Within GGA-PBEsol, a S dopant on a N site (S_{N}) in cubic ZrN (substituted fraction x = 1/16) is found to have an average DOS within approximately ±0.4 eV of the Fermi level of 0.318 states/eV per atom.

tetragonal Sr-Zr-In compound SrZrIn6 (space group P4/mmm) was studied in GGA-PBE, where its average DOS within approximately ±0.4 eV of the Fermi level equals 0.504 states/eV per atom, its shear modulus (VRH average) equals 23.49 GPa, its polycrystalline Young's modulus (Hill) equals 60.38 GPa, its C11 equals 71.11 GPa, its C12 equals 39.66 GPa and its C13 equals 31.07 GPa.

Within GGA-PBE, an As dopant on a Ge site (As_{Ge}) (3-fold site) in trigonal C1 Ge2 Si1 (space group P3m1) (substituted fraction x = 1/18) is found to have an average DOS within approximately ±0.4 eV of the Fermi level of 0.147 states/eV per atom.

Ti4Nb2C3N3 (space group Pm) was studied in LAK, where its average DOS within approximately ±0.4 eV of the Fermi level equals 0.317 states/eV per atom.

Within DFT-LDA, a Ge dopant on an As site (Ge_{As}) in rhombohedral Ag4 As1 Sb1 Sr1 (space group R3m) (substituted fraction x = 1/4) is found to have an average DOS within approximately ±0.4 eV of the Fermi level of 0.188 states/eV per atom.

WMoTe4 (space group P21/m) was studied in PBE+D3(BJ), where its average DOS within approximately ±0.4 eV of the Fermi level equals 0.331 states/eV per atom, its shear modulus (VRH average) equals 27.06 GPa and its polycrystalline Young's modulus (Hill) equals 69.50 GPa.

monoclinic Al3 Ge2 Mo3 Si1 (space group C2) was studied in WC, where its average DOS within approximately ±0.4 eV of the Fermi level equals 0.467 states/eV per atom.

Within optB88-vdW, an Al dopant on a Si site (Al_{Si}) (site 2 of 2) in orthorhombic NbTaTi2Si4 (niobium tantalum titanium silicide) (space group Pmmm) (substituted fraction x = 1/16) is found to have an average DOS within approximately ±0.4 eV of the Fermi level of 0.522 states/eV per atom.